{"formula": "cubic perovskite rubidium manganese trichloride(210)", "case": "terminated by half a layer of RbCl over MnCl₂, from the bulk band edges", "xc": "HSE", "CBM depth below vacuum [eV]": 2.33}
{"formula": "Ba₃Hf₂TiO₉(101̄2)", "sg": "P3̄m1", "case": "terminated by half a layer of O over Ba₃Hf₂TiO₃, from the bulk band edges", "xc": "HSE", "CBM depth below vacuum [eV]": 2.84}
{"formula": "KEuPdO₃(001)", "sg": "C2/m", "case": "terminated by K over O, from the bulk band edges", "xc": "HSE", "CBM depth below vacuum [eV]": 1.08}
{"formula": "CsBiGeS₄(100)", "sg": "P2₁/c", "case": "terminated by BiS₂ over S, from the bulk band edges", "xc": "HSE", "CBM depth below vacuum [eV]": 3.42}
{"formula": "Sn₂(BF₄)F₃(001)", "sg": "Pnma", "case": "terminated by Sn over F, from the bulk band edges", "xc": "r2SCAN+rVV10", "CBM depth below vacuum [eV]": 2.14}
{"formula": "Hf₂Pt₂InSb(112)", "sg": "I4̄2d", "case": "terminated by InSb over 2 Pt, from the bulk band edges", "xc": "HSE", "CBM depth below vacuum [eV]": 3.60}
{"formula": "half-Heusler LiAlSi(311)", "case": "terminated by half a layer of Si over Al, from the bulk band edges", "xc": "r²SCAN", "CBM depth below vacuum [eV]": 3.84}
{"formula": "YBiO₄(001)", "sg": "P2/c", "case": "terminated by O over O and YBi, from the bulk band edges", "xc": "HSE", "CBM depth below vacuum [eV]": 5.71}
{"formula": "Ca6Se5S", "sg": "C2/m", "case": "(010) surface, ending in Ca2Se2 over Ca2SeS, from the bulk band edges", "xc": "r2SCAN+rVV10", "CBM depth below vacuum [eV]": 2.73}
{"formula": "BaF₃(010)", "sg": "Pmmn", "case": "terminated by F over BaF, from the bulk band edges", "xc": "HSE", "CBM depth below vacuum [eV]": 5.52}
{"formula": "Mg₂PdO₄(010)", "sg": "Cmmm", "case": "terminated by half a layer of PdO₂ over O, from the bulk band edges", "xc": "HSE", "CBM depth below vacuum [eV]": 4.31}
{"formula": "barium ditelluride(112)", "sg": "I4/mcm", "case": "terminated by Te over Ba₂Te₂, from the bulk band edges", "xc": "r2SCAN+rVV10", "CBM depth below vacuum [eV]": 3.23}
{"formula": "SnV₄S₈(100)", "sg": "F4̄3m", "case": "terminated by 2 S over 2 S and 2 V, from the bulk band edges", "xc": "r²SCAN", "CBM depth below vacuum [eV]": 5.17}
{"formula": "Ag3Rh(PO4)2", "sg": "C2/m", "case": "(110) surface, ending in AgO (out of AgPO) over P (out of AgPO) and 2 O, from the bulk band edges", "xc": "HSE", "CBM depth below vacuum [eV]": 4.03}
{"formula": "Ti₃Pt₄Bi₂Sb₂(001)", "sg": "I4̄2m", "case": "terminated by half a layer of Pt over Sb, from the bulk band edges", "xc": "r²SCAN", "CBM depth below vacuum [eV]": 3.76}
{"formula": "CaTiGeO₅(100)", "sg": "C2/c", "case": "terminated by O over O and CaTiGeO, from the bulk band edges", "xc": "r²SCAN", "CBM depth below vacuum [eV]": 4.08}
{"formula": "Sr3V2H2O5", "sg": "Immm", "case": "(103) surface, ending in H over Sr and VO, from the bulk band edges", "xc": "r²SCAN", "CBM depth below vacuum [eV]": 2.72}
{"formula": "Ca₂HfO₄(111)", "sg": "Pbam", "case": "terminated by 2 O over CaO, from the bulk band edges", "xc": "r²SCAN", "CBM depth below vacuum [eV]": 0.88}
{"formula": "Cu₂MgO₄(211)", "sg": "I4₁/a", "case": "terminated by O over O and MgO, from the bulk band edges", "xc": "r²SCAN", "CBM depth below vacuum [eV]": 6.02}
{"formula": "strontium magnesium tantalate(101̄0)", "sg": "P3̄m1", "case": "terminated by half a layer of SrMgO over 2 O, from the bulk band edges", "xc": "r²SCAN", "CBM depth below vacuum [eV]": 1.24}
{"formula": "rock-salt magnesium sulfide(110)", "sg": "Fm3̄m", "case": "terminated by half a layer of MgS over MgS, from the bulk band edges", "xc": "HSE", "CBM depth below vacuum [eV]": 2.22}
{"formula": "beta-nickel pyroarsenate(111)", "sg": "C2/m", "case": "terminated by O over O and Ni, from the bulk band edges", "xc": "r2SCAN+U", "CBM depth below vacuum [eV]": 4.43}
{"formula": "Sr₃Al₂Bi₄(110)", "sg": "C2/c", "case": "terminated by half a layer of Sr over Bi, from the bulk band edges", "xc": "r2SCAN+rVV10", "CBM depth below vacuum [eV]": 2.44}
{"formula": "Sr3In2O6", "sg": "I4/mmm", "case": "(001) surface, ending in O over Sr, from the bulk band edges", "xc": "r²SCAN", "CBM depth below vacuum [eV]": 3.16}
{"formula": "GeAs₂Se₄(0001)", "sg": "R3̄m", "case": "terminated by Se over As, from the bulk band edges", "xc": "HSE", "CBM depth below vacuum [eV]": 4.40}
{"formula": "C₈H₆Br₂CdN₄(110)", "sg": "Cmcm", "case": "terminated by 2 Br (out of CNBr₂) over Cd, from the bulk band edges", "xc": "r2SCAN+rVV10", "CBM depth below vacuum [eV]": 5.67}
{"formula": "wurtzite-stannite copper cadmium germanium sulfide(110)", "sg": "Pmn2₁", "case": "terminated by CdS over CuS, from the bulk band edges", "xc": "HSE", "CBM depth below vacuum [eV]": 3.82}
{"formula": "CaIn2As2", "sg": "R-3m", "case": "(10-11) surface, ending in In over As, from the bulk band edges", "xc": "HSE", "CBM depth below vacuum [eV]": 3.17}
{"formula": "sodium indate(101̄4)", "sg": "R3̄m", "case": "terminated by O over NaIn, from the bulk band edges", "xc": "r²SCAN", "CBM depth below vacuum [eV]": 2.82}
{"formula": "fluorite-type barium fluoride(110)", "case": "terminated by half a layer of BaF₂ over BaF₂, from the bulk band edges", "xc": "HSE", "CBM depth below vacuum [eV]": -0.47}
{"formula": "1:2 ordered perovskite barium zinc tantalate(0001)", "case": "terminated by half a layer of Zn over Ba, from the bulk band edges", "xc": "HSE", "CBM depth below vacuum [eV]": 0.29}
{"formula": "RbLaF4", "sg": "Pnma", "case": "(001) surface, ending in Rb over F, from the bulk band edges", "xc": "r²SCAN", "CBM depth below vacuum [eV]": -0.33}